Calculated properties

PBEsol on rescaled r²SCAN geometries predicts that a freestanding nanowire (growth direction [0001], diameter 1.56 nm) of hexagonal MoP (P$\bar{6}$m2) (42 atoms per unit cell, composition Mo$_{21}$P$_{21}$, T = 300 K, transport along the wire axis) (remark: not checked against measurements; functionals differ widely on its moments; its moments gain little, and may vanish with more k-points; the k-mesh may miscount a channel) has a ballistic Landauer conductance of 14.6 G₀, a ballistic electrical conductance divided by cross-section area of 0.601 ×10¹⁵ S/m², a Sharvin conductance per unit area relative to the bulk value of 0.792 and a conductivity normalised by its bulk value at the same constant τ of 0.320.